When monoclinic AlLaSe2 in #8 (at 3 GPa) is calculated with GW (G0W0 from r2SCAN) (remark: doubtful), the theoretical energy band gap is 0.98 eV.
When monoclinic HfBa2Se4 in #11 (+3.38% shear strain between [100] and [010]) is calculated with r2SCANh, the theoretical energy band gap is 3.10 eV.